Simulation summary

Y₆NbS₁₂ in R3̄, no. 148
functional: MACE-MPA-0 (machine-learned potential)
E_form: -1.73 eV per atom